Simulation summary

According to hybrid DFT (HSE06), a Pt-for-Sn substitution (Pt_Sn) in rutile O2Sn (net spin 1 μB at charge +1 and 0 μB at charge 0) (remark: such barriers missed their lab check, and real ones can be far lower) has a classical e⁻ capture barrier (CCD curve crossing, q_initial = +1) of 0.52 eV, a Marcus barrier for electron capture in charge state +1 of 0.64 eV, a classical h⁺ capture barrier (CCD curve crossing, q_initial = 0) of 0.01 eV and a Marcus activation energy for hole capture by the defect in charge state 0 of 0.00 eV.

According to DFT (r2SCAN), a H–Al defect pair (H_i–Al_Zr) in ordered Hf0.5Zr0.5O2 (Pc, #7) (net spin 1 μB at charge -1 and 0 μB at charge -2, in a metastable form at charge -2) (remark: one charge is never the lowest (negative U); one charge would lose its carrier to a band; such barriers missed their lab check, and real ones can be far lower) has a classical e⁻ capture barrier (CCD curve crossing, q_initial = -1) of 0.28 eV.

At the hybrid DFT (HSE06) level, a Sb–C defect pair (Sb_Si–C_Si) in Si (net spin 1 μB at charge 0 and 0 μB at charge -1) (remark: from an extrapolated curve; such barriers missed their lab check, and real ones can be far lower) shows a classical h⁺ capture barrier (CCD curve crossing, q_initial = -1) of 1.47 eV.

According to HISS, Hf on Si's site next to interstitial O in β-Si3N4 (P63/m) (net spin 1 μB at charge -1 and 0 μB at charge -2, in a metastable form at charge -1) (remark: one charge is never the lowest (negative U); such barriers missed their lab check, and real ones can be far lower) has a classical e⁻ capture barrier (CCD curve crossing, q_initial = -1) of 2.31 eV, a Marcus barrier for electron capture in charge state -1 of 2.47 eV and a Marcus activation energy for hole capture by the defect in charge state -2 of 0.49 eV.

According to hybrid DFT (HSE06), substitutional Pt (Pt_C) in diamond (C) (net spin 3 μB at charge -1 and 2 μB at charge -2) (remark: such barriers missed their lab check, and real ones can be far lower) has a classical e⁻ capture barrier (CCD curve crossing, q_initial = -1) of 0.03 eV and a Marcus barrier for electron capture in charge state -1 of 0.03 eV.

At the HISS level, Ge on Ga's site next to a vacancy of Ga in wurtzite GaN (P63mc) (net spin 3 μB at charge +1 and 2 μB at charge 0) (remark: the spin is unsure; from an extrapolated curve; such barriers missed their lab check, and real ones can be far lower) shows a classical e⁻ capture barrier (CCD curve crossing, q_initial = +1) of 1.30 eV.

According to DFT (r2SCAN), a Bi-for-La substitution (Bi_La) in hexagonal La2O3 (P-3m1, #164) (net spin 0 μB at charge 0 and 1 μB at charge -1, in a metastable form at charge 0) (remark: one charge is never the lowest (negative U); from an extrapolated curve; such barriers missed their lab check, and real ones can be far lower) has a classical e⁻ capture barrier (CCD curve crossing, q_initial = 0) of 0.03 eV and a Marcus barrier for electron capture in charge state 0 of 0.03 eV.

According to HISS, a Ge-for-Hf substitution (Ge_Hf) in HfO4Si (I4_1/amd, #141) (net spin 0 μB at charge 0 and 1 μB at charge -1) (remark: one charge is never the lowest (negative U); from an extrapolated curve; such barriers missed their lab check, and real ones can be far lower) has a classical e⁻ capture barrier (CCD curve crossing, q_initial = 0) of 0.26 eV.

At the hybrid DFT (HSE06) level, a N–C defect pair (N_Ge–C_Ge) in Ge (net spin 0 μB at charge -1 and 1 μB at charge -2, in a metastable form at charge -1) (remark: it has rearranged away from the named sites; one charge is never the lowest (negative U); depends on the cell's size; such barriers missed their lab check, and real ones can be far lower) shows a classical e⁻ capture barrier (CCD curve crossing, q_initial = -1) of 0.16 eV, a Marcus barrier for electron capture in charge state -1 of 0.22 eV and a Marcus activation energy for hole capture by the defect in charge state -2 of 0.30 eV.

At the hybrid DFT (HSE06) level, Ga on In's site next to a vacancy of In in bixbyite In2O3 (Ia-3) (on the In site with 6 O neighbours at a mean 2.19 Å and the In site with 6 O neighbours at a mean 2.19 Å, net spin 3 μB at charge +2 and 2 μB at charge +1) (remark: the same atoms are lower as another defect; the carrier changes its orbital on the way; the host also self-traps holes; from an extrapolated curve; such barriers missed their lab check, and real ones can be far lower) shows a classical h⁺ capture barrier (CCD curve crossing, q_initial = +1) of 0.04 eV.

According to DFT (r2SCAN), a vacancy of Be in wurtzite BeO (P63mc) (net spin 2 μB at charge 0 and 1 μB at charge -1) (remark: the carrier changes its orbital on the way; from an extrapolated curve; such barriers missed their lab check, and real ones can be far lower) has a classical h⁺ capture barrier (CCD curve crossing, q_initial = -1) of 0.12 eV.

According to DD-r2SCAN, an O-for-As substitution (O_As) in AlAs (net spin 1 μB at charge 0 and 0 μB at charge -1) (remark: one vibration describes it poorly; such barriers missed their lab check, and real ones can be far lower) has a classical e⁻ capture barrier (CCD curve crossing, q_initial = 0) of 0.01 eV, a Marcus barrier for electron capture in charge state 0 of 0.00 eV and a Marcus activation energy for hole capture by the defect in charge state -1 of 0.19 eV.

At the hybrid DFT (HSE06) level, Pb on Ga's site in β-Ga2O3 (C2/m) (on the Ga site with 6 O neighbours at a mean 2.00 Å, net spin 0 μB at charge +1 and 1 μB at charge 0) (remark: one charge is never the lowest (negative U); from an extrapolated curve; such barriers missed their lab check, and real ones can be far lower) shows a classical e⁻ capture barrier (CCD curve crossing, q_initial = +1) of 0.02 eV and a Marcus barrier for electron capture in charge state +1 of 0.03 eV.

According to DFT (r2SCAN), P on Si's site next to interstitial O in α-quartz SiO2 (P3221) (net spin 1 μB at charge 0 and 0 μB at charge -1, in a metastable form at charge -1) (remark: from an extrapolated curve; such barriers missed their lab check, and real ones can be far lower) has a classical h⁺ capture barrier (CCD curve crossing, q_initial = -1) of 0.58 eV.

At the HISS level, a vacancy–P defect pair (V_Si–P_Si) in zincblende Si0.5Ge0.5 (F-43m, #216) (an ordered alloy, net spin 1 μB at charge 0 and 2 μB at charge -1) (remark: the spin is unsure; the same atoms are lower as another defect; from an extrapolated curve; such barriers missed their lab check, and real ones can be far lower) shows a classical h⁺ capture barrier (CCD curve crossing, q_initial = -1) of 0.63 eV.

According to DD-r2SCAN, a H–vacancy defect pair (H_i–V_As) in AsGa (net spin 1 μB at charge -1 and 0 μB at charge -2) (remark: one charge is never the lowest (negative U); the same atoms are lower as another defect; one vibration describes it poorly; such barriers missed their lab check, and real ones can be far lower) has a classical e⁻ capture barrier (CCD curve crossing, q_initial = -1) of 0.17 eV.

At the DFT (r2SCAN) level, a vacancy–S defect pair (V_O–S_O) in monoclinic HfO2 (P2_1/c, #14) (on the O site with 3 Hf neighbours at a mean 2.08 Å and the O site with 3 Hf neighbours at a mean 2.08 Å, net spin 1 μB at charge +3 and 0 μB at charge +2, in a metastable form at charge +2) (remark: it has rearranged away from the named sites; one charge is never the lowest (negative U); such barriers missed their lab check, and real ones can be far lower) shows a classical e⁻ capture barrier (CCD curve crossing, q_initial = +3) of 1.73 eV.

At the DD-r2SCAN level, N on S's site in zinc-blende ZnS (F-43m) (net spin 0 μB at charge +1 and 1 μB at charge 0) (remark: it has rearranged away from the named sites; one vibration describes it poorly; the carrier moves to other atoms on the way, and a lower barrier may exist; such barriers missed their lab check, and real ones can be far lower) shows a classical e⁻ capture barrier (CCD curve crossing, q_initial = +1) of 0.15 eV.

At the HISS level, interstitial W in α-Al2O3 (R-3c) (net spin 1 μB at charge +1 and 0 μB at charge 0) (remark: such barriers missed their lab check, and real ones can be far lower) shows a classical e⁻ capture barrier (CCD curve crossing, q_initial = +1) of 0.36 eV and a Marcus barrier for electron capture in charge state +1 of 0.34 eV.

At the hybrid DFT (HSE06) level, a Mn-for-Zr substitution (Mn_Zr) in monoclinic O2Zr (P2_1/c, #14) (net spin 3 μB at charge 0 and 4 μB at charge -1) (remark: from an extrapolated curve; such barriers missed their lab check, and real ones can be far lower) shows a classical e⁻ capture barrier (CCD curve crossing, q_initial = 0) of 0.83 eV.

According to hybrid DFT (HSE06), a Co-for-Ti substitution (Co_Ti) in anatase O2Ti (net spin 3 μB at charge +2 and 2 μB at charge +1, in a metastable form at charge +1) (remark: the same atoms are lower as another defect; the spin is unsure; the carrier changes its orbital on the way; the host also self-traps holes; from an extrapolated curve; such barriers missed their lab check, and real ones can be far lower) has a classical h⁺ capture barrier (CCD curve crossing, q_initial = +1) of 0.00 eV.

According to DFT (r2SCAN), a vacancy–Si defect pair (V_Ga–Si_Ga) in GaInO4Zn (P2/m, #10) (with its cations ordered, net spin 1 μB at charge -1 and 0 μB at charge -2, in a metastable form at charge -1) (remark: one charge is never the lowest (negative U); from an extrapolated curve; such barriers missed their lab check, and real ones can be far lower) has a classical h⁺ capture barrier (CCD curve crossing, q_initial = -2) of 0.07 eV.

At the DD-r2SCAN level, Ir on Ti's site in tetragonal SrTiO3 (I4/mcm) (net spin 1 μB at charge 0 and 0 μB at charge -1) (remark: the carrier changes its orbital on the way; depends on the cell's size; may include a distortion of the host itself; from an extrapolated curve; such barriers missed their lab check, and real ones can be far lower) shows a classical h⁺ capture barrier (CCD curve crossing, q_initial = -1) of 0.55 eV.

According to HISS, Cu on Al's site in rhombohedral LaAlO3 (R-3c) (net spin 0 μB at charge +2 and 1 μB at charge +1) (remark: the spin is unsure; a lower electronic state was found; such barriers missed their lab check, and real ones can be far lower) has a classical h⁺ capture barrier (CCD curve crossing, q_initial = +1) of 0.09 eV and a Marcus activation energy for hole capture by the defect in charge state +1 of 0.10 eV.

At the HISS level, a vacancy–Cu defect pair (V_Zn–Cu_Zn) in OZn (net spin 2 μB at charge -1 and 1 μB at charge -2, in a metastable form at charge -1) (remark: such barriers missed their lab check, and real ones can be far lower) shows a classical e⁻ capture barrier (CCD curve crossing, q_initial = -1) of 0.17 eV, a Marcus barrier for electron capture in charge state -1 of 0.29 eV and a Marcus activation energy for hole capture by the defect in charge state -2 of 0.08 eV.

According to HISS, a Tc-for-Mg substitution (Tc_Mg) in MgO (net spin 3 μB at charge +2 and 2 μB at charge +1) (remark: the carrier changes its orbital on the way; from an extrapolated curve; such barriers missed their lab check, and real ones can be far lower) has a classical e⁻ capture barrier (CCD curve crossing, q_initial = +2) of 2.06 eV.

At the HISS level, Re on Al's site in wurtzite AlN (P63mc) (net spin 0 μB at charge 0 and 1 μB at charge -1, in a metastable form at charge -1) (remark: from an extrapolated curve; such barriers missed their lab check, and real ones can be far lower) shows a classical e⁻ capture barrier (CCD curve crossing, q_initial = 0) of 0.20 eV.

At the HISS level, a F–C defect pair (F_i–C_Si) in 4H-CSi (on the hexagonal site of Si, net spin 1 μB at charge 0 and 0 μB at charge -1, in a metastable form at charge -1) (remark: one charge is never the lowest (negative U); the pair isn't bound at some charges; from an extrapolated curve; such barriers missed their lab check, and real ones can be far lower) shows a classical h⁺ capture barrier (CCD curve crossing, q_initial = -1) of 1.09 eV.